GaNiO$_{3}$ (#2); r2SCAN+U; volume: 10.2 Å3/atom
NbCu$_{2}$O$_{3}$ (#191); r²SCAN; ΔE$_{f}$: -1.58 eV/atom
Ba2Co2O5 (I41/amd); a test of r2SCAN's magnetic order (no splitting calculated) (remark: not an altermagnet); mean AM spin splitting at the HSE06 level: 0.000 eV
TiCrNaO$_{4}$ (#62); r2SCAN+U (remark: the magnetic order is undecided); net spin moment: 0.43 μ_B/atom
Sn$_{3}$In (#191); r2SCAN+rVV10; net spin moment: 0.00 μ_B/atom
Cr$_{2}$Cu$_{3}$F$_{17}$ (#12); r2SCAN+rVV10; volume: 11.5 Å3/atom
Ru$_{7}$La$_{3}$ (#150); r²SCAN; ΔE$_{f}$: -0.07 eV/atom
Pt$_{5}$Sr$_{3}$Ba (#36); r²SCAN; density: 9.93 g/cc; E$_{compound}$ − E$_{competing}$ phases: 37 meV/atom; E$_{coh}$ per atom: 4.87 eV/atom; electronic DOS g(E$_{F}$): 0.34 per eV per atom
In$_{3}$YO$_{3}$ (#129); r²SCAN; ΔE$_{f}$: -1.79 eV/atom
Cr$_{3}$NbC$_{3}$(01$\bar{1}$5) surface (#160); r²SCAN; γ$_{surf}$: 1.99 J/m^2
BeSrSi$_{5}$ (#36); r²SCAN; net spin moment: 0.00 μ_B/atom
Sn$_{2}$ZnAu$_{2}$Cu$_{2}$Ni$_{2}$Ba (#139); r²SCAN; net spin moment: 0.00 μ_B/atom
MnAlO3 (Pnma); r²SCAN; volume: 9.7 Å3/atom
Ni$_{3}$Sr$_{6}$NaO$_{12}$ (#155); r2SCAN+U; ΔE$_{f}$: -2.19 eV/atom
Zr$_{2}$CN$_{4}$(111) surface (#14); r²SCAN; γ$_{surf}$: 0.82 J/m^2
BaCl$_{2}$F$_{7}$(001) surface (#1); r²SCAN; γ$_{surf}$: 0.18 J/m^2
Ta$_{2}$Se$_{5}$ (#6); r2SCAN+rVV10; max. atomic moment: 0.41 Bohr magnetons; magnetic polarization J: 0.00 T; absolute value of the spin polarization at E$_{F}$: 15 %; FM stabilisation energy against the most favourable competing order: -27 meV per magnetic atom
Ag$_{2}$LiF$_{6}$ (#7); r²SCAN; density: 4.80 g/cc; E$_{compound}$ − E$_{competing}$ phases: 52 meV/atom; E$_{coh}$ per atom: 3.05 eV/atom
In4Ga3P3Se6 (F222), (010) surface; r2SCAN+rVV10; γ$_{surf}$: 0.56 J/m^2
AlInNi$_{2}$O$_{5}$ (#12); r2SCAN+U; ΔE$_{f}$: -1.99 eV/atom
SnCa$_{2}$I$_{3}$ (#164); HSE; calculated band gap E$_{g}$: 1.10 eV
In$_{2}$GeO$_{2}$ (#4); r²SCAN; ΔE$_{f}$: -1.11 eV/atom
V$_{2}$PdZnO$_{6}$ (#12); r2SCAN+U (remark: the magnetic order is undecided); net spin moment: 0.04 μ_B/atom
NbCrYO$_{6}$ (#14); r2SCAN+U; net spin moment: 0.22 μ_B/atom